First-principles data

O vacancy in amorphous In–Ta–O with a cation ratio In:Ta of 5:1, mean over 3 sites with 3 In around the O site by DFT-HSE06 (remark: a learned potential made the glass; not checked against measurements; the RPA puts such levels lower in energy; single trapped electrons weren't searched, and may be lower in hybrids; at some sites another trap is over 1 eV lower) -> transition level below conduction band (+2/0, with both charges kept at one site) 0.30 eV
interstitial O in amorphous InGaZnO4 of low density (5.53 g/cm³), at a site where it rests at charge 0 as a peroxide ion, with O bonded to Zn at 1.89 Å, In at 2.10 Å, and O bonded to Ga at 1.88 Å, Zn at 2.13 Å by DFT-HSE06 (remark: a learned potential made the glass; not checked against measurements, and a related check on crystals missed; a single hole may be bound too weakly; one site in one model) -> transition level below conduction band (0/-1) 0.89 eV, transition level above valence band (0/-1) 1.51 eV
interstitial O in amorphous Ga2O3, at a site where it rests at charge 0 as a peroxide ion, with O bonded to Ga at 1.97 Å, Ga at 1.98 Å, and O bonded to Ga at 1.94 Å, Ga at 1.95 Å by DFT-r2SCAN (remark: a learned potential made the glass; not checked against measurements, and a related check on crystals missed; a single hole may be bound too weakly; one site in one model; includes a lasting rearrangement of the glass) -> transition level below conduction band (-1/-2) 1.60 eV, transition level above valence band (-1/-2) 0.81 eV
O vacancy in amorphous In–Sc–O with a cation ratio In:Sc of 5:1, mean over sites by DFT-HSE06 (remark: a learned potential made the glass; not checked against measurements; the RPA puts such levels lower in energy; leaves out sites that trap nothing; at some sites another trap is over 1 eV lower) -> transition level below conduction band (+2/0) -0.42 eV, transition level below conduction band (+2/0, after any downhill hop at each charge) -0.57 eV, transition level below conduction band (+2/0, with both charges kept at one site) -0.13 eV
substitutional Cl at the O site in a-InGaZnO with In:Ga:Zn = 5:1:6, at an O site originally bonded to Ga at 1.82 Å, In at 2.13 Å, In at 2.19 Å by DFT-r2SCAN (remark: a learned potential made the glass; not checked against measurements; one site in one model; the ion has left its site, so it's more like an interstitial near a neutral vacancy; in a larger cell the conduction band may take its electrons; includes a lasting rearrangement of the glass) -> transition level below conduction band (+1/-1) -1.36 eV
interstitial H in amorphous In-Sn-Zn oxide (In:Sn:Zn = 4:1:1), 150-atom sample no. 2 by DFT-HSE06 (remark: a learned potential made the glass; not checked against measurements; the RPA puts such levels lower in energy) -> transition level below conduction band (+1/-1, between each charge's most stable site, counting only the hydride at -1) -1.29 eV, transition level below conduction band (+1/-1, between each charge's most stable site) -1.09 eV
an O vacancy in amorphous In-Ga-Zn oxide (In:Ga:Zn = 1:3:6), mean over sites by DFT-HSE06 (remark: a learned potential made the glass; not checked against measurements; the RPA puts such levels lower in energy; some of its traps are shallow in r2SCAN, and may ionise in a larger cell) -> transition level below conduction band (+2/0) 0.06 eV, transition level below conduction band (+2/0, after any downhill hop at each charge) 0.01 eV
substitutional Cd on the B site (Cd_B) in freestanding monolayer h-BN by DFT-HSE06 (remark: the conduction band edge is a weakly bound state; a charge is only barely stable; such values missed their lab check) -> transition level below conduction band (+1/0) 5.55 eV
interstitial H in amorphous In-Sn oxide (In:Sn = 9:1), mean over samples by HISS (remark: a learned potential made the glass; not checked against measurements) -> transition level below conduction band (+1/-1, between each charge's most stable site, counting only the hydride at -1) -1.10 eV
H at an interstitial site in amorphous In-Si-Zn oxide (In:Si:Zn = 3:1:2 at. ratio), 145-atom sample no. 1 by HISS (remark: a learned potential made the glass; not checked against measurements) -> transition level below conduction band (+1/-1, between each charge's most stable site, counting only the hydride at -1) -0.66 eV, transition level below conduction band (+1/-1, between each charge's most stable site) -0.45 eV
substitutional F at the O site in a-InGaZnO with In:Ga:Zn = 1:3:2, mean over sites by HSE06 (relaxed in HSE06) (remark: a learned potential made the glass; not checked against measurements; some of its traps are shallow in r2SCAN, and may ionise in a larger cell) -> transition level below conduction band (+1/-1) -0.33 eV
O vacancy in amorphous In–Si–O with a cation ratio In:Si of 5:1, mean over 11 sites with 2 In + 1 Si around the O site by DFT-HSE06 (remark: a learned potential made the glass; not checked against measurements; the RPA puts such levels lower in energy; leaves out sites that trap nothing; some of its traps are shallow in r2SCAN, and may ionise in a larger cell) -> transition level below conduction band (+2/0) -0.85 eV, transition level below conduction band (+2/0, after any downhill hop at each charge) -1.02 eV
LiNbO3-type TaLiO3, B_{i} by DD-RSH-CAM (remark: a lower state may be missing; this method missed its lab check) -> transition level below conduction band (+1/-1) 0.62 eV
interstitial O in amorphous Ga-Zn oxide (Ga:Zn = 1:2), at a site where it rests at charge 0 as a peroxide ion, with O bonded to Ga at 1.97 Å, Zn at 2.29 Å, and O bonded to Zn at 2.05 Å, Ga at 2.11 Å, Zn at 2.21 Å by HISS (remark: a learned potential made the glass; not checked against measurements, and a related check on crystals missed; a single hole may be bound too weakly; one site in one model) -> transition level below conduction band (0/-1) 0.95 eV, transition level below conduction band (-1/-2) 2.24 eV, transition level above valence band (0/-1) 2.75 eV, transition level above valence band (-1/-2) 1.46 eV
substitutional Cl at the O site in a-InGaZnO with In:Ga:Zn = 1:1:2, at an O site originally bonded to In at 2.04 Å, Zn at 2.07 Å, Zn at 2.10 Å, In at 2.17 Å by DD-PBE0 (remark: a learned potential made the glass; not checked against measurements; one site in one model; one of its charges may have a lower form; includes a lasting rearrangement of the glass) -> transition level below conduction band (+1/-1) -0.17 eV
sinoite (Si2ON2), Fe_{i} by DD-RSH-CAM (remark: a lower state may be missing; less sure for a partly filled d or f shell; a charge may not be stable; the host's gap may be too wide; this method missed its lab check) -> transition level below conduction band (-2/-3) 0.07 eV